Calculated properties

A neutral nitrogen vacancy in orthorhombic Ti2N2O (Cmc2_1) (30-atom cell) was studied in DFT (PBE), where its computed maximum gap around the Fermi energy equals 0.967 eV and its computed ε(lowest unoccupied) − ε(highest occupied) equals 0.090 eV.

Within DFT (PBE), monoclinic In2Al8P5Sb4As (Cm) is found to have a heat of formation of -0.32 eV per atom.

Si2P2O (Cmc21) was studied in DFT (PBE), where its computed band gap Eg equals 1.49 eV.

The (100) surface of SiGeO4 (P-421m) (6.5 Å film) was studied in PBE+D3(BJ) (remark: doubtful: it includes the strain energy of another functional's geometry), where its γ_surf equals 1.23 J m⁻².

Zinc substituting for aluminum (site 3 of 3) in monoclinic GaAl3B2N6 (Cm) (1 in 9) was studied in PET-OMat-S+D3(BJ) (machine-learned potential), where its substitution energy E_sub equals 3.78 eV.

Phosphorus substituting for sulfur in monoclinic NbSeSBr2 (C2/m) (1 in 6) was studied in HSE06@PBE, where its computed ε(lowest unoccupied) − ε(highest occupied) equals 0.983 eV, its net magnetic moment of the simulation cell (spin only) equals 1 μ_B and its largest on-site spin moment equals 0.302 μ_B.

Within revPBE, a neutral germanium-on-silicon antisite (site 1 of 2) in orthorhombic Si3GeO8 (Cmmm) (24-atom cell, from the pure elements) (remark: doubtful: it includes the strain energy of another functional's geometry) is found to have a defect formation enthalpy ΔHf of 3.40 eV.

Within PET-MAD-S 1.6 (machine-learned potential), Ca2P (R-3m) is found to have an average volume per atom of 34.8 Å3/atom.

cubic PbNbO3 (Pm-3m) was studied in MACE-MPA-0 (machine-learned potential), where its bulk modulus equals 176 GPa.

monoclinic HfZr3Se2S6 (C2) was studied in GFN1-xTB (tight binding) (remark: doubtful), where its electron band mass equals 1.46 m₀.

Within DFT (PBE), In5PAs4 (R3m) is found to have a heat of formation of -0.23 eV per atom.

Within HSE06@PBE, the (11-20) surface of Cs2HF (R-3m) (6.5 Å film) is found to have a computed band gap Eg of 3.14 eV.